Calculated properties

## ScNb(PO4)2(SO4) [Cc]
r²SCAN shifted to the HSE06 gap results
photon energy at which the direct absorption coefficient reaches 1 μm⁻¹: 4.39 eV
computed offset of the absorption onset above the band gap: 0.25 eV
photon energy at which the direct absorption coefficient reaches 10 μm⁻¹: 4.58 eV
direct absorption coefficient at 589 nm: 0.00 per μm
limiting efficiency of a 0.5-micrometre-thick solar cell based on the direct absorption spectrum: 0.0 %

## monoclinic Ca₂Cl₈PuTl [P2/m, no. 10]
r²SCAN+rVV10 shifted to the HSE06 gap results
photon energy at which the direct absorption coefficient reaches 1 μm⁻¹: 5.52 eV
computed offset of the absorption onset above the band gap: 2.28 eV
photon energy at which the direct absorption coefficient reaches 10 μm⁻¹: 5.89 eV
direct absorption coefficient at 589 nm: 0.00 per μm
limiting efficiency of a 0.5-micrometre-thick solar cell based on the direct absorption spectrum: 0.1 %

## trigonal F₂N₂Zn [P3̄m1, no. 164]
r²SCAN+rVV10 shifted to the HSE06 gap results
photon energy at which the direct absorption coefficient reaches 1 μm⁻¹: 7.74 eV
computed offset of the absorption onset above the band gap: 0.34 eV
photon energy at which the direct absorption coefficient reaches 10 μm⁻¹: 8.44 eV
direct absorption coefficient at 589 nm: 0.00 per μm
limiting efficiency of a 0.5-micrometre-thick solar cell based on the direct absorption spectrum: 0.0 %

## Rb2Li14Pd3O14 [Immm]
r²SCAN shifted to the HSE06 gap results
photon energy at which the direct absorption coefficient reaches 1 μm⁻¹: 2.95 eV
computed offset of the absorption onset above the band gap: 0.12 eV
photon energy at which the direct absorption coefficient reaches 10 μm⁻¹: 3.72 eV
direct absorption coefficient at 589 nm: 0.00 per μm
limiting efficiency of a 0.5-micrometre-thick solar cell based on the direct absorption spectrum: 4.7 %

## rhombohedral Ca₂ErO₆U [R3, no. 146]
r²SCAN+U shifted to the HSE06 gap results
remark: 4f levels left out
photon energy at which the direct absorption coefficient reaches 1 μm⁻¹: 4.29 eV
computed offset of the absorption onset above the band gap: 0.23 eV
photon energy at which the direct absorption coefficient reaches 10 μm⁻¹: 5.70 eV
direct absorption coefficient at 589 nm: 0.00 per μm
limiting efficiency of a 0.5-micrometre-thick solar cell based on the direct absorption spectrum: 0.0 %

## triclinic CaMn₂O₁₄P₄ [P1, no. 1]
r²SCAN+U shifted to the HSE06 gap results
photon energy at which the direct absorption coefficient reaches 1 μm⁻¹: 3.06 eV
computed offset of the absorption onset above the band gap: 0.15 eV
photon energy at which the direct absorption coefficient reaches 10 μm⁻¹: 5.11 eV
direct absorption coefficient at 589 nm: 0.00 per μm
limiting efficiency of a 0.5-micrometre-thick solar cell based on the direct absorption spectrum: 3.9 %

## tetragonal Bi₂ClO₄Sc [P4/mmm, no. 123]
r²SCAN shifted to the HSE06 gap results
photon energy at which the direct absorption coefficient reaches 1 μm⁻¹: 3.02 eV
computed offset of the absorption onset above the band gap: 0.36 eV
photon energy at which the direct absorption coefficient reaches 10 μm⁻¹: 4.63 eV
direct absorption coefficient at 589 nm: 0.00 per μm
limiting efficiency of a 0.5-micrometre-thick solar cell based on the direct absorption spectrum: 3.7 %

## trigonal Cl₆KMgRh [P312, no. 149]
r²SCAN+rVV10 shifted to the HSE06 gap results
photon energy at which the direct absorption coefficient reaches 1 μm⁻¹: 3.64 eV
computed offset of the absorption onset above the band gap: 0.06 eV
photon energy at which the direct absorption coefficient reaches 10 μm⁻¹: 3.73 eV
direct absorption coefficient at 589 nm: 0.00 per μm
limiting efficiency of a 0.5-micrometre-thick solar cell based on the direct absorption spectrum: 0.7 %

## orthorhombic Cl₈Li₅V [Cmmm, no. 65]
r²SCAN+U shifted to the HSE06 gap results
photon energy at which the direct absorption coefficient reaches 1 μm⁻¹: 3.90 eV
computed offset of the absorption onset above the band gap: 0.82 eV
photon energy at which the direct absorption coefficient reaches 10 μm⁻¹: 4.04 eV
direct absorption coefficient at 589 nm: 0.00 per μm
limiting efficiency of a 0.5-micrometre-thick solar cell based on the direct absorption spectrum: 0.1 %

## RbAtF2 [R-3m]
r²SCAN shifted to the HSE06 gap results
photon energy at which the direct absorption coefficient reaches 1 μm⁻¹: 5.01 eV
computed offset of the absorption onset above the band gap: 2.26 eV
photon energy at which the direct absorption coefficient reaches 10 μm⁻¹: 5.71 eV
direct absorption coefficient at 589 nm: 0.00 per μm
limiting efficiency of a 0.5-micrometre-thick solar cell based on the direct absorption spectrum: 0.4 %

## monoclinic Cl₄K₂O₂Pu [C2/m, no. 12]
r²SCAN+rVV10 shifted to the HSE06 gap results
photon energy at which the direct absorption coefficient reaches 1 μm⁻¹: 2.87 eV
computed offset of the absorption onset above the band gap: 0.24 eV
photon energy at which the direct absorption coefficient reaches 10 μm⁻¹: 4.17 eV
direct absorption coefficient at 589 nm: 0.00 per μm
limiting efficiency of a 0.5-micrometre-thick solar cell based on the direct absorption spectrum: 4.4 %

## monoclinic C₁₁H₁₀Br₂O₃ [P2₁, no. 4]
r²SCAN+rVV10 shifted to the HSE06 gap results
photon energy at which the direct absorption coefficient reaches 1 μm⁻¹: 3.42 eV
computed offset of the absorption onset above the band gap: 0.17 eV
photon energy at which the direct absorption coefficient reaches 10 μm⁻¹: 3.70 eV
direct absorption coefficient at 589 nm: 0.00 per μm
limiting efficiency of a 0.5-micrometre-thick solar cell based on the direct absorption spectrum: 1.7 %

## monoclinic O₈RbRhS₂ [C2/m, no. 12]
r²SCAN shifted to the HSE06 gap results
photon energy at which the direct absorption coefficient reaches 1 μm⁻¹: 3.89 eV
computed offset of the absorption onset above the band gap: 0.45 eV
photon energy at which the direct absorption coefficient reaches 10 μm⁻¹: 5.14 eV
direct absorption coefficient at 589 nm: 0.00 per μm
limiting efficiency of a 0.5-micrometre-thick solar cell based on the direct absorption spectrum: 0.1 %

## C14H13O5P [P-1]
r²SCAN+rVV10 shifted to the HSE06 gap results
photon energy at which the direct absorption coefficient reaches 1 μm⁻¹: 3.74 eV
computed offset of the absorption onset above the band gap: 0.02 eV
photon energy at which the direct absorption coefficient reaches 10 μm⁻¹: 4.33 eV
direct absorption coefficient at 589 nm: 0.00 per μm
limiting efficiency of a 0.5-micrometre-thick solar cell based on the direct absorption spectrum: 0.4 %

## monoclinic CeGeRbS₄ [P2₁/m, no. 11]
r²SCAN+rVV10 shifted to the HSE06 gap results
photon energy at which the direct absorption coefficient reaches 1 μm⁻¹: 3.38 eV
computed offset of the absorption onset above the band gap: 0.18 eV
photon energy at which the direct absorption coefficient reaches 10 μm⁻¹: 5.42 eV
direct absorption coefficient at 589 nm: 0.00 per μm
limiting efficiency of a 0.5-micrometre-thick solar cell based on the direct absorption spectrum: 0.6 %

## rhombohedral BiFrO₈S₂ [R3̄, no. 148]
r²SCAN shifted to the HSE06 gap+SOC results
photon energy at which the direct absorption coefficient reaches 1 μm⁻¹: 4.67 eV
computed offset of the absorption onset above the band gap: 0.01 eV
photon energy at which the direct absorption coefficient reaches 10 μm⁻¹: 4.67 eV
direct absorption coefficient at 589 nm: 0.00 per μm
limiting efficiency of a 0.5-micrometre-thick solar cell based on the direct absorption spectrum: 0.0 %

## Cs3KHg2F8 [P-3m1]
r²SCAN shifted to the HSE06 gap results
photon energy at which the direct absorption coefficient reaches 1 μm⁻¹: 4.86 eV
computed offset of the absorption onset above the band gap: 0.08 eV
photon energy at which the direct absorption coefficient reaches 10 μm⁻¹: 5.57 eV
direct absorption coefficient at 589 nm: 0.00 per μm
limiting efficiency of a 0.5-micrometre-thick solar cell based on the direct absorption spectrum: 0.0 %

## BiMoO4Br [C2/m]
r²SCAN shifted to the HSE06 gap results
photon energy at which the direct absorption coefficient reaches 1 μm⁻¹: 3.96 eV
computed offset of the absorption onset above the band gap: 0.29 eV
photon energy at which the direct absorption coefficient reaches 10 μm⁻¹: 4.35 eV
direct absorption coefficient at 589 nm: 0.00 per μm
limiting efficiency of a 0.5-micrometre-thick solar cell based on the direct absorption spectrum: 0.2 %

## trigonal BGdO₅Si [P3₁, no. 144]
r²SCAN shifted to the HSE06 gap results
photon energy at which the direct absorption coefficient reaches 1 μm⁻¹: 7.39 eV
computed offset of the absorption onset above the band gap: 0.29 eV
photon energy at which the direct absorption coefficient reaches 10 μm⁻¹: 9.34 eV
direct absorption coefficient at 589 nm: 0.00 per μm
limiting efficiency of a 0.5-micrometre-thick solar cell based on the direct absorption spectrum: 0.0 %

## triclinic FeO₈P₂Te [P1̄, no. 2]
r²SCAN+U shifted to the HSE06 gap results
photon energy at which the direct absorption coefficient reaches 1 μm⁻¹: 3.37 eV
computed offset of the absorption onset above the band gap: 0.26 eV
photon energy at which the direct absorption coefficient reaches 10 μm⁻¹: 4.96 eV
direct absorption coefficient at 589 nm: 0.00 per μm
limiting efficiency of a 0.5-micrometre-thick solar cell based on the direct absorption spectrum: 1.3 %

## orthorhombic ordered Sr₀.₅Ca₀.₅H₂ [Pnma, no. 62]
r²SCAN shifted to the HSE06 gap results
photon energy at which the direct absorption coefficient reaches 1 μm⁻¹: 4.81 eV
computed offset of the absorption onset above the band gap: 0.75 eV
photon energy at which the direct absorption coefficient reaches 10 μm⁻¹: 4.93 eV
direct absorption coefficient at 589 nm: 0.00 per μm
limiting efficiency of a 0.5-micrometre-thick solar cell based on the direct absorption spectrum: 0.0 %

## Li2SiOS2 [Cmc21]
r²SCAN shifted to the HSE06 gap results
photon energy at which the direct absorption coefficient reaches 1 μm⁻¹: 5.37 eV
computed offset of the absorption onset above the band gap: 0.58 eV
photon energy at which the direct absorption coefficient reaches 10 μm⁻¹: 5.83 eV
direct absorption coefficient at 589 nm: 0.00 per μm
limiting efficiency of a 0.5-micrometre-thick solar cell based on the direct absorption spectrum: 0.0 %

## trigonal Na₃O₆Te₂Tl [P3̄, no. 147]
r²SCAN shifted to the HSE06 gap results
photon energy at which the direct absorption coefficient reaches 1 μm⁻¹: 3.81 eV
computed offset of the absorption onset above the band gap: 0.14 eV
photon energy at which the direct absorption coefficient reaches 10 μm⁻¹: 4.20 eV
direct absorption coefficient at 589 nm: 0.00 per μm
limiting efficiency of a 0.5-micrometre-thick solar cell based on the direct absorption spectrum: 0.2 %

## NZP-type CsHf₂O₁₂P₃
r²SCAN shifted to the HSE06 gap results
photon energy at which the direct absorption coefficient reaches 1 μm⁻¹: 7.27 eV
computed offset of the absorption onset above the band gap: 0.16 eV
photon energy at which the direct absorption coefficient reaches 10 μm⁻¹: 7.36 eV
direct absorption coefficient at 589 nm: 0.00 per μm
limiting efficiency of a 0.5-micrometre-thick solar cell based on the direct absorption spectrum: 0.0 %

## triclinic CoO₃V [P1̄, no. 2]
r²SCAN+U shifted to the HSE06 gap results
photon energy at which the direct absorption coefficient reaches 1 μm⁻¹: 2.77 eV
computed offset of the absorption onset above the band gap: 0.03 eV
photon energy at which the direct absorption coefficient reaches 10 μm⁻¹: 3.68 eV
direct absorption coefficient at 589 nm: 0.00 per μm
limiting efficiency of a 0.5-micrometre-thick solar cell based on the direct absorption spectrum: 7.2 %

## trigonal Co₂La₃O₉Sc [P3̄m1, no. 164]
r²SCAN+U shifted to the HSE06 gap results
photon energy at which the direct absorption coefficient reaches 1 μm⁻¹: 4.01 eV
computed offset of the absorption onset above the band gap: 0.16 eV
photon energy at which the direct absorption coefficient reaches 10 μm⁻¹: 4.27 eV
direct absorption coefficient at 589 nm: 0.00 per μm
limiting efficiency of a 0.5-micrometre-thick solar cell based on the direct absorption spectrum: 0.0 %

## monoclinic Cl₃FeNa [P2₁/m, no. 11]
r²SCAN+U+rVV10 shifted to the HSE06 gap results
photon energy at which the direct absorption coefficient reaches 1 μm⁻¹: 4.11 eV
computed offset of the absorption onset above the band gap: 0.35 eV
photon energy at which the direct absorption coefficient reaches 10 μm⁻¹: 5.17 eV
direct absorption coefficient at 589 nm: 0.00 per μm
limiting efficiency of a 0.5-micrometre-thick solar cell based on the direct absorption spectrum: 0.2 %

## monoclinic ordered Rb₀.₄Na₀.₆H [C2/m, no. 12]
r²SCAN shifted to the HSE06 gap results
photon energy at which the direct absorption coefficient reaches 1 μm⁻¹: 4.47 eV
computed offset of the absorption onset above the band gap: 0.29 eV
photon energy at which the direct absorption coefficient reaches 10 μm⁻¹: 4.86 eV
direct absorption coefficient at 589 nm: 0.00 per μm
limiting efficiency of a 0.5-micrometre-thick solar cell based on the direct absorption spectrum: 0.0 %

## orthorhombic (NH₄)₂FeCl₅·H₂O [Pnma, no. 62]
r²SCAN+U+rVV10 shifted to the HSE06 gap results
photon energy at which the direct absorption coefficient reaches 1 μm⁻¹: 3.18 eV
computed offset of the absorption onset above the band gap: 0.13 eV
photon energy at which the direct absorption coefficient reaches 10 μm⁻¹: 3.62 eV
direct absorption coefficient at 589 nm: 0.00 per μm
limiting efficiency of a 0.5-micrometre-thick solar cell based on the direct absorption spectrum: 2.9 %

## trigonal F₂Sn [P3̄m1, no. 164]
r²SCAN+rVV10 shifted to the HSE06 gap results
photon energy at which the direct absorption coefficient reaches 1 μm⁻¹: 4.49 eV
computed offset of the absorption onset above the band gap: 0.47 eV
photon energy at which the direct absorption coefficient reaches 10 μm⁻¹: 4.51 eV
direct absorption coefficient at 589 nm: 0.00 per μm
limiting efficiency of a 0.5-micrometre-thick solar cell based on the direct absorption spectrum: 0.0 %

## monoclinic C₂Fe₂LiNa₅O₁₄P₂ [Pm, no. 6]
r²SCAN+U shifted to the HSE06 gap results
photon energy at which the direct absorption coefficient reaches 1 μm⁻¹: 5.27 eV
computed offset of the absorption onset above the band gap: 1.27 eV
photon energy at which the direct absorption coefficient reaches 10 μm⁻¹: 6.47 eV
direct absorption coefficient at 589 nm: 0.00 per μm
limiting efficiency of a 0.5-micrometre-thick solar cell based on the direct absorption spectrum: 0.0 %

## KY(SO4)2 [R-3]
r²SCAN shifted to the HSE06 gap results
photon energy at which the direct absorption coefficient reaches 1 μm⁻¹: 7.79 eV
computed offset of the absorption onset above the band gap: 0.10 eV
photon energy at which the direct absorption coefficient reaches 10 μm⁻¹: 7.84 eV
direct absorption coefficient at 589 nm: 0.00 per μm
limiting efficiency of a 0.5-micrometre-thick solar cell based on the direct absorption spectrum: 0.0 %